Simulation summary

| formula | symmetry | case | theory | remark | result |
|---|---|---|---|---|---|
| magnesium lead tin selenide Mg2PbSnSe4 | Pmm2, no. 25 | Sn(Mg) (q = 0) (site 1 of 2), 32 atoms per supercell | PBE0-1/3 | - | calculated widest gap near the Fermi level 1.669 eV; calculated gap between filled and empty levels 1.669 eV |
| TaCo2Cu intermetallic | Fm-3m, no. 225 | Sc(Ta), 1 of 8 replaced | r²SCAN | doubtful: it includes the strain energy of another functional's geometry | substitution energy 0.34 eV |
| HfSn2Se6 | P-31m | sheet, 3 layers | rev-vdW-DF2 | - | ionization energy 6.13 eV |
| lithium rhenium nitride Li5ReN4 | Pmmn, no. 59 | (010) slab, 10.0-Å-thick slab | MS-PBEl | doubtful: it includes the strain energy of another functional's geometry | surface energy 0.89 J/m2 |
| cesium silver hafnium selenide Cs2Ag2HfSe4 | C222, no. 21 | Vac(Cs) (q = 0), 36-atom host supercell, chemical potentials taken from the elemental phases | r²SCAN | - | formation energy 3.44 eV |
| LaAuBi intermetallic | P63/mmc, no. 194 | Pd(Au), 1 of 12 replaced | HSE06 | - | substitution energy -0.57 eV |
| ZrRuFeSn | F-43m | (110) surface, 11.1 Å film | HSE06 | - | largest spin moment on one atom 2.776 μB |
| cesium rubidium iron fluoride Cs2RbFeF6 | Fm-3m, no. 225 | (110) slab, 13.0-Å-thick slab | r²SCAN | - | ionization energy 5.76 eV |
| nickel aluminum germanide Ni5Al2Ge | C2/m, no. 12 | Si(Ge), 1 of 4 replaced | PBEsol | - | density of states within about 0.4 eV of the Fermi level 0.579 states/eV per atom |
| zirconium vanadium tin selenide ZrV2SnSe8 | C2, no. 5 | 2D slab, thickness of 2 layers | rVV10 | - | cleavage energy 0.39 J/m2 |
| Zr2BrCl5 | Amm2, no. 38 | S(Br), 1 of 4 replaced | r2SCAN+D3(BJ) | - | lattice constant a 6.064 Å; lattice constant b 10.96 Å; lattice constant c 6.484 Å; mean distance from the doped site to its 2 nearest neighbours 2.432 Å; change in volume per atom -1.268 % |
| CuSr2P2O8 | C2/m, no. 12 | - | r2SCAN+D3(BJ)-ATM | not the ground state | largest spin moment on one atom 0.702 μB |
| SrInP | P4/nmm | - | r²SCAN | - | formation energy -0.88 eV/atom |
| MoRu2Ni2 intermetallic | I4mm, no. 107 | Pb(Mo), 1 of 5 replaced | BLYP | - | density of states within about 0.4 eV of the Fermi level 1.281 states/eV per atom |
| Mg3Te2Se | Immm, no. 71 | - | PET-OMat-S (machine-learned potential) | - | volume 24.7 Å³/atom |
| hexagonal La2O3 | - | Sc(La), 1 of 18 replaced | r²SCAN | doubtful | substitution energy 0.31 eV |